DFT results

Pca2₁ HfO₂ with 6.25% Ce on the cation sites ((111) film at 0% biaxial strain, one quasi-random Hf30Ce2O64 cell, single domain, axis 1 the long one and 3 along the polarization as counted from fluorite) was studied in r²SCAN+rVV10 (remark: not checked against measurements), where its elastic constant C11 equals 393 GPa, its elastic constant C22 equals 408 GPa, its elastic constant C33 equals 397 GPa, its elastic constant C23 equals 136 GPa, its elastic constant C13 equals 120 GPa and its elastic constant C12 equals 156 GPa. Al–Ge co-doped polar o-phase ZrO₂ (Pca2_1) with Al on 6.25% and Ge on 3.12% of cation sites, compensated by vacancies on 1.56% of O sites (stress-free, one quasi-random Zr29Al2GeO63 cell, single domain, axis 1 the long one and 3 along the polarization as counted from fluorite) was studied in r2SCAN (remark: not checked against measurements; the polar phase is strongly distorted), where its elastic constant C11 equals 277 GPa, its elastic constant C22 equals 382 GPa, its elastic constant C33 equals 391 GPa, its elastic constant C23 equals 136 GPa, its elastic constant C13 equals 88 GPa and its elastic constant C12 equals 116 GPa. Within HSE06, polar orthorhombic (Pca21) HfO2 with Al on 12.5% of the cation sites and compensating vacancies on 3.12% of the O sites, with the dopants filling adjacent cation planes in turn, normal to the polar phase's a axis (stress-free, Hf28Al4O62 cell, single domain, axis 1 the long one and 3 along the polarization as counted from fluorite) (remark: not checked against measurements; the polar phase is strongly distorted) is found to have an elastic constant C11 of 158 GPa, an elastic constant C22 of 345 GPa, an elastic constant C33 of 324 GPa, an elastic constant C23 of 92 GPa, an elastic constant C13 of 0.0 GPa and an elastic constant C12 of 61 GPa. wurtzite Al₀.₇₅Sc₀.₂₅N with 4.17% Ca on the cation sublattice and 4.17% O on the anion sublattice (stress-free, one quasi-random Al34Sc12Ca2N46O2 cell, single domain) was studied in PBEsol (remark: not checked against measurements), where its elastic constant C11 equals 294 GPa, its elastic constant C12 equals 142 GPa, its elastic constant C13 equals 124 GPa, its elastic constant C33 equals 210 GPa and its elastic constant C44 equals 93 GPa. Within LDA, wurtzite GaN with Gd on 16.7% of the cation sites ((0001) film at +1% biaxial strain, one quasi-random Ga40Gd8N48 cell, single domain) (remark: not checked against measurements) is found to have an elastic constant C11 of 276 GPa, an elastic constant C12 of 124 GPa, an elastic constant C13 of 112 GPa, an elastic constant C33 of 275 GPa and an elastic constant C44 of 77 GPa. Ga-doped wurtzite Al₀.₆₇Sc₀.₃₃N with Ga on 8.33% of cation sites ((0001) film at 0% biaxial strain, one quasi-random Al28Sc16Ga4N48 cell, single domain) was studied in PBEsol (remark: not checked against measurements), where its elastic constant C11 equals 293 GPa, its elastic constant C12 equals 148 GPa, its elastic constant C13 equals 131 GPa, its elastic constant C33 equals 189 GPa and its elastic constant C44 equals 93 GPa. Within PBEsol, (Zn, Nb)-codoped w-GaN with Zn on 33.3% and Nb on 16.7% of cation sites (stress-free, one quasi-random Ga24Zn16Nb8N48 cell, single domain) (remark: not checked against measurements) is found to have an elastic constant C11 of 265 GPa, an elastic constant C12 of 125 GPa, an elastic constant C13 of 101 GPa, an elastic constant C33 of 238 GPa and an elastic constant C44 of 63 GPa. ferroelectric Pca21-phase HfO₂ with uncompensated V_O (3.12% of O sites) ((001) film at -2% biaxial strain, Hf32O62 cell, single domain, axis 1 the long one and 3 along the polarization as counted from fluorite) was studied in r2SCAN (remark: not checked against measurements), where its elastic constant C11 equals 456 GPa, its elastic constant C22 equals 412 GPa, its elastic constant C33 equals 416 GPa, its elastic constant C23 equals 147 GPa, its elastic constant C13 equals 137 GPa and its elastic constant C12 equals 196 GPa. Within r²SCAN+rVV10, La-doped wurtzite AlN with La on 8.33% of cation sites ((0001) film at +2% biaxial strain, one quasi-random Al44La4N48 cell, single domain) (remark: not checked against measurements) is found to have an elastic constant C11 of 308 GPa, an elastic constant C12 of 111 GPa, an elastic constant C13 of 104 GPa, an elastic constant C33 of 293 GPa and an elastic constant C44 of 105 GPa. Within r²SCAN+rVV10, polar orthorhombic (Pca21) ZrO₂ with Sr on 3.12% of the cation sites and compensating vacancies on 1.56% of the O sites ((001) film at -2% biaxial strain, one quasi-random Zr31SrO63 cell, single domain, axis 1 the long one and 3 along the polarization as counted from fluorite) (remark: not checked against measurements) is found to have an elastic constant C11 of 421 GPa, an elastic constant C22 of 361 GPa, an elastic constant C33 of 384 GPa, an elastic constant C23 of 135 GPa, an elastic constant C13 of 133 GPa and an elastic constant C12 of 186 GPa. Within PBEsol, Gd-doped wurtzite Ga₀.₇₅Sc₀.₂₅N with Gd on 12.5% of cation sites (stress-free, one quasi-random Ga30Sc12Gd6N48 cell, single domain) (remark: not checked against measurements) is found to have an elastic constant C11 of 242 GPa, an elastic constant C12 of 134 GPa, an elastic constant C13 of 116 GPa, an elastic constant C33 of 191 GPa and an elastic constant C44 of 69 GPa. Gd-doped wurtzite AlN with Gd on 8.33% of cation sites ((0001) film at +2% biaxial strain, one quasi-random Al44Gd4N48 cell, single domain) was studied in r2SCAN (remark: not checked against measurements), where its elastic constant C11 equals 324 GPa, its elastic constant C12 equals 112 GPa, its elastic constant C13 equals 107 GPa, its elastic constant C33 equals 290 GPa and its elastic constant C44 equals 115 GPa. Within LDA, (Be, Hf)-codoped w-GaN with Be on 25% and Hf on 25% of cation sites (stress-free, one quasi-random Ga24Be12Hf12N48 cell, single domain) (remark: not checked against measurements) is found to have an elastic constant C11 of 277 GPa, an elastic constant C12 of 143 GPa, an elastic constant C13 of 125 GPa, an elastic constant C33 of 258 GPa and an elastic constant C44 of 87 GPa. Within r2SCAN, wurtzite ZnO with Be on 8.33% of the cation sites (stress-free, one quasi-random Zn44Be4O48 cell, single domain) (remark: not checked against measurements) is found to have an elastic constant C11 of 219 GPa, an elastic constant C12 of 128 GPa, an elastic constant C13 of 113 GPa, an elastic constant C33 of 232 GPa and an elastic constant C44 of 43 GPa. polar orthorhombic (Pca21) HfO₂ with Gd on 12.5% of the cation sites and compensating vacancies on 3.12% of the O sites ((001) film at 0% biaxial strain, one quasi-random Hf28Gd4O62 cell, single domain, axis 1 the long one and 3 along the polarization as counted from fluorite) was studied in LDA (remark: not checked against measurements), where its elastic constant C11 equals 360 GPa, its elastic constant C22 equals 388 GPa, its elastic constant C33 equals 389 GPa, its elastic constant C23 equals 140 GPa, its elastic constant C13 equals 132 GPa and its elastic constant C12 equals 159 GPa. Within PBEsol, wurtzite Al0.67Sc0.33N with Hf on 2.08% of the cation sites and C on 2.08% of the anion sites (stress-free, one quasi-random Al31Sc16HfCN47 cell, single domain) (remark: not checked against measurements) is found to have an elastic constant C11 of 293 GPa, an elastic constant C12 of 153 GPa, an elastic constant C13 of 132 GPa, an elastic constant C33 of 172 GPa and an elastic constant C44 of 101 GPa.